DFT results

r²SCAN with HSE06 band edges gives a largely disordered Ir₃Ba/a-ZrO₂ gate stack, with 7 interfacial O atoms per nm² (remark: a learned potential made the glass; doubtful) a p-type Schottky barrier of 3.307 eV. r²SCAN with HSE06 band edges gives Y3Cr on amorphous HfO2 (remark: a learned potential made the glass; doubtful) a p-type Schottky barrier of 4.575 eV. r²SCAN with HSE06 band edges predicts that a crystalline WN/a-HfSiO₄ gate stack (remark: a learned potential made the glass; doubtful) has a p-type Schottky barrier of 4.215 eV. r²SCAN with hybrid band edges gives the a-Sc₂Si₂O₇/GaN interface (remark: a learned potential made the glass) a valence-band edge of GaN above that of Sc₂Si₂O₇ of 1.577 eV. r²SCAN with HSE06 band edges predicts that Re3Nb on amorphous ZrO2 (remark: a learned potential made the glass; doubtful) has a p-type Schottky barrier of 3.905 eV. r²SCAN with HSE06 band edges predicts that an AuSn/a-Al₂O₃ gate stack (remark: a learned potential made the glass; doubtful) has a p-type Schottky barrier of 4.132 eV. r²SCAN+rVV10 with HSE06 band edges predicts that Bi₂Sn₂O₇(110) covered by Pd₃S(001) (remark: this method failed a lab check: a barrier's change between two metals on one substrate) has a p-type Schottky barrier of 2.47 eV. r²SCAN with HSE06 band edges predicts that a crystalline Nb₃WC₄/a-Al₂O₃ gate stack, with 7 interfacial O atoms per nm² (remark: a learned potential made the glass; doubtful) has a p-type Schottky barrier of 3.704 eV. r²SCAN with HSE06 band edges gives a Ta/a-ZrO₂ gate stack (remark: a learned potential made the glass; doubtful) a p-type Schottky barrier of 3.948 eV. r²SCAN with hybrid band edges gives the a-Y₀.₉Sc₀.₁O₁.₅/4H-SiC interface (remark: a learned potential made the glass) a valence-band edge of 4H-SiC above that of Y₀.₉Sc₀.₁O₁.₅ of 2.412 eV. r²SCAN with HSE06 band edges predicts that a crystalline TaTiN₂/a-HfO₂ gate stack, with 2 interfacial O atoms per nm² (remark: a learned potential made the glass; doubtful) has a p-type Schottky barrier of 4.069 eV. r²SCAN with HSE06 band edges predicts that crystalline Nb3VN4 on amorphous HfO2 with 7 O/nm² between them (remark: a learned potential made the glass; doubtful) has a p-type Schottky barrier of 2.952 eV.